[hybrid DFT (HSE06)] tetragonal Ba₄In₂Te₂S₅(001) slab (P4/mbm, #127), outermost layer a half layer of Te, subsurface In, from the bulk band edges: electron affinity = 3.64 eV
[hybrid DFT (HSE06)] orthorhombic La₃GaO₆(010) slab (Cmc2₁, #36), outermost layer 2 O, subsurface O, from the bulk band edges: electron affinity = 0.86 eV
[hybrid DFT (HSE06)] monoclinic Sr₂Bi₂O₅(101) slab (P2₁/m, #11), outermost layer Bi, subsurface O (out of SrO), 2 O, Bi, Sr (out of SrO), Sr and 2 O, from the bulk band edges: electron affinity = 2.88 eV
[r2SCAN+rVV10] stannite Cu2ZnSiTe4 (I-42m), (101) surface, ending in half a plane of Zn over Te, from the bulk band edges: electron affinity = 4.33 eV
[DFT (r2SCAN)] 14H-carborundum(101̄1) slab (P3m1, #156), outermost layer Si (out of Si₂C₂), subsurface SiC (out of Si₃C₃), C (out of SiC), Si (out of SiC), Si₂C₂ (out of Si₃C₃) and Si₂C₂, from the bulk band edges: electron affinity = 3.66 eV; vs lab value: SiC (α (hexagonal), P63mc): electron affinity = 3.3 eV
[DFT (r2SCAN)] triclinic Cu₂InAlSeS₃(010) slab (P1, #1), outermost layer Cu, subsurface S, from the bulk band edges: electron affinity = 4.32 eV
[hybrid DFT (HSE06)] cubic Tb₃Cu₃Sb₄(110) slab (I4̄3d, #220), outermost layer a half layer of TbCu, subsurface Sb, from the bulk band edges (remark: 4f levels left out): electron affinity = 3.34 eV
[r2SCAN+rVV10] monoclinic C₁₀H₁₂Br₄N₂Pb(111) slab (C2/m, #12), outermost layer Br, subsurface Br and 2 H, from the bulk band edges: electron affinity = 5.20 eV